{"formula": "tetragonal rutile SnO₂", "case": "point defect Ni_Sn, charge -1, spin 3/2, about D2h symmetry, nucleus: Sn with 6 O at 2.05 to 2.09 Å, 3.67 Å from the atom with the most spin, mean of 4 alike", "xc": "HSE06 hybrid DFT", "remark": "the ground state is unsure; the isotropic part lacks core polarization", "isotropic ¹¹⁹Sn hyperfine coupling constant A_iso [MHz]": 2.20, "anisotropic part (A∥ − a)/2 of the ¹¹⁹Sn hyperfine interaction [MHz]": -1.33}